Computed values

intermetallic NbPd2Au (#59) by r²SCAN → dNN(Pd–Au) 2.78 Å, Pd–Pd nearest-neighbor distance 2.78 Å, dNN(Nb–Au) 2.79 Å